Q: What does rev-vdW-DF2 give for SiHOC(CF3)(CHC(CF3)(O))* on Ir(100) (remark: this method missed its lab check)?
A: The formation energy with respect to gaseous H2O, CH4, SiH4, HF and H2 is 5.53 eV.

Task: estimate the rev-vdW-DF2 result for solid Mn(hfac)2(C3H6O)2 (C3H6O has SMILES CC(C)=O) (molecular crystal, space group Cc, an ordered model of a disordered crystal) (remark: this method missed its lab check on differences between like compounds; probably too high, as the crystal has no thermal expansion or disorder; a very soft mode may overstate the entropy and pressure).
Answer: molar entropy of sublimation at T = 298 K and p = 1 bar 324 J/(mol K)

Task: estimate the DD-r2SCAN result for La on Zr's site next to a vacancy of O in HfZrO4 (Pc) (on the O site with 1 Hf + 2 Zr neighbours at a mean 2.11 Å, net spin 0 μB at charge +1 and 1 μB at charge 0) (remark: such values missed their lab check).
Answer: vertical photoluminescence energy for electron capture at charge +1 0.89 eV and E_abs for electron photoemission to the conduction band from q = 0 (vertical) 3.19 eV

Task: estimate the ωB97X-D3(BJ) result for the transition state for the gas-phase protolysis reaction WCl5 + CH3CH2OH → W(CH3CH2O)Cl4 + HCl (on the doublet potential energy surface).
Answer: r(W–Cl) for the bond being broken 2.62 Å, Mayer bond order for the W-Cl bond being cleaved 0.48, r(H–O) for the bond being broken 1.35 Å, Mayer bond order for the H-O bond being cleaved 0.27, length of the forming W–O bond 1.96 Å and Mayer bond order between the bond-forming W and O atoms 0.84

Q: What does r2SCAN+rVV10 give for the Co3 cluster on a (101)-oriented α-cristobalite SiO2 substrate with a surface density of 4.9 Si-H/nm² (most stable isomer lying flat on the surface) (remark: the flat form may be barely stable, or a saddle)?
A: The minimum Co-Co interatomic distance in the cluster is 2.22 Å, the distance to the nearest surface H atom is 1.57 Å, the Bader net charge on the supported cluster (positive = electron-deficient) is 0.27 e, the net spin magnetization of the cluster by Hirshfeld partitioning is 5.1 μ_B and the metal–support adhesion energy of the whole cluster, with the free cluster held in its adsorbed shape (positive if bound) is 1.77 eV.

Q: What does DD-PBE0 give for H interstitial in 3:1:2 (In:W:Zn) amorphous In-W-Zn oxide (number of atoms: 155, sample index: 1, Fermi level: CBM, reference: ½H2) (remark: a learned potential made the glass; the activation energy is too high, to judge by measurements on In-Ga-Zn oxides)?
A: The formation plus migration energy for long-range diffusion, from the lowest-energy site, charge state +1 is 0.93 eV.

Task: estimate the PBE0-D3(BJ) on r2SCAN+rVV10 geometries result for the reaction Ga-O + H2O → Ga-OH + H-O of one molecule with one Ga-O bond in a-InGaZnO4 (mean from a sample of 3 typical bonds) (remark: barely checked against measurements; a learned potential made the glass; probably about 0.2 eV too low, to judge by coupled cluster on molecules; the search is unsure in glasses with a metal; many such bonds gave no path; at some sites the attacked bond doesn't fully break; at some sites it includes a lasting rearrangement of the glass; at some sites a higher saddle may lie on the way).
Answer: E_TS (vs. free gas + empty glass) 1.40 eV

Task: estimate the LDA result for antipolar orthorhombic Hf0.5Zr0.5O2 (Pbca) with 3.12% N substitution on the anion sublattice and 1.56% compensating vacancies on the O sublattice (film constrained in plane to the (001) net of the polar phase, biaxially strained by -2%, own lowest-energy orientation, alloy modeled by one Hf16Zr16O61N2 SQS) (remark: not checked against measurements).
Answer: ΔE relative to the polar Pca2_1 film -44.8 meV per formula unit

Task: estimate the harmonic transition-state theory on RPBE//rev-vdW-DF2 result for the reaction Si2Cl6* → 2 SiCl3* on Si-terminated CoSi2(111) precovered with 1.3 iPr-amd per nm² (1.49 nm² cell, iPr-amd: N,N'-diisopropylacetamidinate) (remark: only an estimate, as no saddle converged; may be too fast, as any rise to the separated fragments isn't counted; the reactant is unbound in this method, so this means little).
Answer: lg(k_fwd/s⁻¹) at 200 °C -22.7, lg(k_fwd/s⁻¹) at 300 °C -16.4 and lg(k_fwd/s⁻¹) at 400 °C -12.0

Task: estimate the HSE06 on r2SCAN geometries result for a Zn atom (bonded to 4 O; 2.95 Å from the defect) at an O vacancy with one H 2.4 Å away (charge -1; as H on metal; the missing O was bonded to 1 In, 1 Ga and 2 Zn; the metals nearest to the vacant site are Zn at 1.5 Å, Zn at 1.6 Å, In at 2.0 Å, Ga at 3.0 Å and Ga at 3.6 Å) in amorphous oxide with a metal composition of In:Ga:Zn = 1:1:2 (remark: such values missed their lab check; a learned potential made the glass; it may ionize in a larger cell; metals trap two of the electrons, and in HSE06 such forms are almost never as stable as charge +1; includes a lasting rearrangement of the glass).
Answer: C_Q (e²qQ/h) of ⁶⁷Zn 22.8 MHz

Q: What does HSE06 on r2SCAN geometries give for a Zn atom (neighbours O at 1.91, 1.94, 2.16 and 2.26 Å; nearest metal Zn at 2.87 Å; 1.75 Å from the defect) at an O vacancy (charge +2; the missing O was bonded to 3 In and 1 Zn; nearest metals Zn at 1.8 Å, In at 2.5 Å, In at 2.7 Å, In at 2.7 Å and Zn at 3.0 Å) in amorphous In-Zn oxide (In:Zn = 1:1) (remark: such values missed their lab check; a learned potential made the glass; includes a lasting rearrangement of the glass)?
A: The C_Q (e²qQ/h) of ⁶⁷Zn is 44.4 MHz and the η_Q is 0.83.

Q: What does rev-vdW-DF2 give for the reaction Sc(cyclo[CCHCHCHCH])(Cp)* → Sc(Cp)* + cyclo[CCHCHCHCH]* on Sc/Si-terminated ScSi(010) (axes c < a < b) (remark: this method missed its lab check; a much lower path may exist; no saddle, and the path may rise further)?
A: The proposed-path barrier height above the adsorbed initial state is 2.23 eV.

Q: What does HSE06 on r2SCAN geometries give for interstitial Rh in amorphous SrTiO3 (net charge 0, mean of per-cell minimum-energy sites) (remark: not checked against measurements; a learned potential made the glass)?
A: The solution energy referenced to the isolated Rh atom is -2.11 eV.

Task: estimate the PBEsol ΔSCF on r2SCAN+rVV10 geometries result for an O atom (bonded to C, and to Ti of the surface) of intact adsorbed HCHO on pristine TiN(100) (surface concentration Γ = 0.86 nm⁻²) (remark: its lab check passed, but had no case like this).
Answer: E_B(O 1s) (E_F = 0, calibrated to one experimental line) 530.64 eV

Task: estimate the r2SCAN+rVV10 with PBEsol's Born charges and ε∞ result for the Ruddlesden-Popper form of Sr5Ti4O13 ((001) film clamped to the lattice of LaNiO3, space group Ccce, the ideal Ruddlesden-Popper cell's axes a ≤ b, single domain at 0 K and fixed strain) (remark: this method missed its lab check).
Answer: through-thickness large-signal dielectric constant κ for a ±1 MV/cm field swing 75.9, induced polarization along the film normal at E = 1 MV/cm 6.64 μC/cm² and stored energy density at an out-of-plane field of 1 MV/cm 3.26 J/cm³

Task: estimate the DD-PBE0 on HSE06 geometries result for Al on Ga's site next to Li on Ga's site in wurtzite GaN (P63mc) (charge 0, spin 1, about C1 symmetry, nucleus: Al with 4 N at 1.84 to 1.92 Å, part of the defect, 3.86 Å from the atom with the most spin).
Answer: quadrupole coupling constant C_Q(²⁷Al) -5.22 MHz and Voronoi spin population of the atom -0.001 electrons

Q: What does r2SCAN give for O trapped at a vacancy of W in WN (Pm-3m) (O next to 3 W, host N displaced off the lattice sites, including the vacancy's formation, O taken from H2O with release of H2, removed W referred to the pure element) (remark: not checked against measurements)?
A: The solution energy without ZPE correction is 2.06 eV and the heat of solution with zero-point correction is 1.85 eV.

Task: estimate the r2SCAN-D4/SMD//B3LYP-D4 result for the aqueous oxidation of the Si-Si bond of SiF-Si at a corner of a ten-atom cage cut from silicon and capped with H, as on a (111) face (a cluster model of silicon) by H2O2 with F⁻ (3 further explicit waters, etchant at 1 mol/L, its parts already together, multistep oxidation) (remark: this method missed its lab check).
Answer: ΔG(separated reactants → reactant complex) at 25 °C 26.8 kJ/mol, ΔG_TS1 vs. isolated reactants (Si–O bond making plus 2 H transfers, T = 25 °C) 60.8 kJ/mol, free energy of the adduct intermediate relative to the isolated reactants at 25 °C 21.3 kJ/mol, relative Gibbs energy of TS2 at 25 °C (forming Si-O, breaking Si-Si and O-O, transferring H, separated reactants = 0) 37.6 kJ/mol and relative Gibbs energy of the post-reaction complex (25 °C, separated reactants as zero) -473.3 kJ/mol

Task: estimate the PBEsol on rescaled r2SCAN geometries result for a pair of substitutional Ag and P atoms on the Cu sublattice of Cu (Fm-3m, No. 225) (108-atom host supercell) (remark: the same calculation in r2SCAN missed its lab check on indium's pairs in Cu and Ag).
Answer: E_b of the most stable configuration found (E_b > 0 for attraction) 0.003 eV

Task: estimate the LAK on r2SCAN geometries result for an O atom (bonded to 2 Ga and 1 Zn at 1.88 to 2.01 Å) in amorphous oxide with a metal composition of In:Ga:Zn = 1:2:1 (defect-free, melt-quenched sample 8) (remark: such values missed their lab check; a learned potential made the glass).
Answer: ¹⁷O C_Q 4.58 MHz

Q: What does PBEsol ΔSCF on r2SCAN+rVV10 geometries give for a Br atom (bonded to 2 Hf of the surface) of reacted Br2 (split into Br (on Hf) and Br (on O)) on bare monoclinic HfO2(-111) (coverage 0.76 per nm²) (remark: not checked against measurements; other products may be lower)?
A: The chemical shift ΔE_b of the bromine 3d5/2 binding energy relative to bromine bonded to bromine in Br2 vapour is -3.69 eV.

Task: estimate the r2SCAN on HSE06 geometries result for Zn on La's site in hexagonal La2O3 (P-3m1) (charge +2, spin 3/2, about C3v symmetry, nucleus: La with 7 O at 2.32 to 2.78 Å, 5.33 Å from the atom with the most spin, mean of 3 alike) (remark: a lower, rearranged state exists; the ground state is unsure; the isotropic part lacks core polarization).
Answer: ¹³⁹La Fermi contact hyperfine coupling 1.65 MHz and lanthanum-139 axial hyperfine parameter b (with A∥ = a + 2b) 0.84 MHz

Q: What does HISS give for Cr(Mg) in periclase (MgO) (spin magnetic moments of 3 and 4 μB in charge states +1 and 0, respectively) (remark: such values missed their lab check)?
A: The Franck–Condon shift d_FC in charge state +1, from the geometry of charge state 0 is 1.75 eV, the HR factor, q = +1, starting at the q = 0 geometry is 24, the effective phonon energy ħΩ in charge state +1, along the +1/0 configuration coordinate is 68 meV, the Franck–Condon shift d_FC in charge state 0, from the geometry of charge state +1 is 1.88 eV, the HR factor, q = 0, starting at the q = +1 geometry is 26 and the effective phonon energy ħΩ in charge state 0, along the +1/0 configuration coordinate is 67 meV.

Q: What does optB88-vdW//rev-vdW-DF2 give for the reaction Al(Cp)* → Al* + (Cp)* on Al-terminated NiAl(100) (remark: the same calculation in rev-vdW-DF2 missed its lab check; an adsorbate's ring lies on the surface, and has nearly left its metal; the barrier may be far too high, as the path may not begin at the reactant's lowest pose)?
A: The forward barrier E_a,fwd, referenced to the adsorbed reactant is 0.60 eV.